DFT results

With HSE06, we obtain for a nearest-neighbor C(Si)–C(Si) pair in 3C-silicon carbide in F-43m (in its lowest form at each charge) (remark: the pair may not be bound; not checked against measurements) an Ω_rel at q = 0 of -19.8 Å^3, a (dE_f/dε_∥)_min over orientations, (001) biaxial strain, tension positive, q = 0 of 371 meV/%, a biaxial strain coefficient of the defect formation energy ((001) plane, tensile positive), highest value over all orientations, charge state 0 of 400 meV/%, a dE_f/dε for uniaxial stress ∥ [110] (ε > 0 in tension, q = 0, min. over orientations) of 196 meV/% and a strain sensitivity of the defect formation energy under [110] uniaxial tensile stress, signed maximum over orientations (q = 0) of 215 meV/%.